Computed values

pseudomorphic Ti on Ru(0001) was studied in r²SCAN+rVV10, where its biaxial misfit strain (positive if stretched) (against its own hcp (0001)) equals -7.9 %.
C₆H₆/t-WSi₂(112) (Si-terminated) was studied in detailed balance with unit sticking on r²SCAN+rVV10//rev-vdW-DF2 (remark: the same calculation in rev-vdW-DF2 missed its lab check on binding energies), where its log10 of the desorption rate constant in s⁻¹ (200 °C) equals 5.8, its log10 of the desorption rate constant in s⁻¹ (300 °C) equals 7.8 and its log10 of the desorption rate constant in s⁻¹ (400 °C) equals 9.1.
ZnO (P63mc) with Ti on 2.08% of the Zn sites (8.8×10²⁰ cm⁻³) (periodic array of neutral dopants, at the undoped r2SCAN lattice, no spin-orbit coupling) was studied in TASK on r²SCAN geometries (remark: not checked against measurements), where its mean energy of the lowest majority-spin Ti d level in the conduction band (above the valence band edge) equals 3.42 eV, its bottom of the lowest majority-spin Ti d level in the conduction band (above the valence band edge) equals 3.39 eV, its top of the lowest majority-spin Ti d level in the conduction band (above the valence band edge) equals 3.43 eV, its filling of the lowest majority-spin Ti d level in the conduction band equals 12 % and its share on Ti of the lowest majority-spin Ti d level in the conduction band equals 84 %.
Within PBEsol on r²SCAN geometries, Sn on In's site at the antiphase boundary on (110) in InP (space group F-43m) (after sliding sideways from the ideal structure, charge +1) (remark: not checked against measurements; the reference site may not be converged) is found to have a segregation energy (on the site nearest the fault plane, negative if bound) of -0.272 eV.
Within scalar-relativistic PBE0, a neutral As atom interacting with a neutral W atom in vacuum (most stable electronic state found, E = 0 for the dissociated atoms) (remark: not checked against measurements) is found to have an interaction energy (0.8 Å apart) of 487.6 eV and an interaction energy (0.9 Å apart) of 298.1 eV.
ZrBr4 adsorbed on Si-terminated ZrSi2(021) (axes c < a < b) was studied in rev-vdW-DF2, where its zero-point energy change on adsorption equals 0.02 eV, its net Bader charge on the adsorbate equals -0.39 e, its work function change on adsorption (one adsorbate per 0.92 nm²) equals 0.77 eV and its highest harmonic wavenumber of the adsorbate equals 246 cm-1.
the reaction TaCl* → Ta* + Cl* on Si-terminated TaSi2(10-12) was studied in optB88-vdW//rev-vdW-DF2 (remark: this method puts whole depositions too far uphill), where its reaction energy (each species adsorbed separately) equals 1.29 eV.
Within rev-vdW-DF2, dicobalt hexacarbonyl tert-butylacetylene adsorbed on bare Cu(111) (molecular adsorption, coverage 0.67 nm⁻²) (remark: partly dissociated, with a bond stretched by over 18%) is found to have a shortest bond from adsorbate Co to surface Cu of 2.51 Å.
Within binary-encounter-Bethe (BEB) theory on Hartree-Fock orbitals with an ωB97M-V threshold, gaseous IrO2(OH) (name: hydroxodioxoiridium) (remark: not checked against measurements; its ionization threshold is unsure; Hartree-Fock's electronic state may differ from DFT's) is found to have a total electron-impact ionization cross section at 12 eV of 0.0852 Å², a total electron-impact ionization cross section at 15 eV of 0.439 Å², a total electron-impact ionization cross section at 20 eV of 1.80 Å², a total electron-impact ionization cross section at 30 eV of 4.49 Å², a total electron-impact ionization cross section at 50 eV of 7.12 Å² and a total electron-impact ionization cross section at 70 eV of 8.07 Å².
the 180° domain wall on the (213̄0) plane in wurtzite SiC (an IDB* broken by a kink at every 2.5 cells, which steps forward by shifting these kinks along, with both directions across the polar axis strained by +2%) was studied in HSE06 on r²SCAN+rVV10 geometries (remark: not checked against measurements; small changes of the gap are unreliable), where its computed band gap (of a single domain, on the supercell's k-mesh) equals 3.35 eV, its computed band gap (with the walls, on the supercell's k-mesh) equals 3.31 eV, its valence band edge relative to a single domain's equals 0.11 eV and its conduction band edge relative to a single domain's equals 0.06 eV.
Within DFT-LDA, tetragonal HfO₂:Al,Ta (P42/nmc, 3.12% Al and 3.12% Ta relative to all cations) (stress-free, Hf₃₀AlTaO₆₄ SQS supercell, one configuration) (remark: the same calculation in r2SCAN+rVV10 missed its lab check; the tetragonal cell is distorted, and is tetragonal only on average) is found to have an energy relative to the polar Pca21 phase of 50.6 meV per formula unit.
gaseous MoCpCl2⁻ (triplet, anion of: dichloro(cyclopentadienyl)molybdenum) was studied in PBE0-D3(BJ)//ωB97X-D3(BJ), where its electronic energy of the quintet relative to the triplet equals 0.22 eV.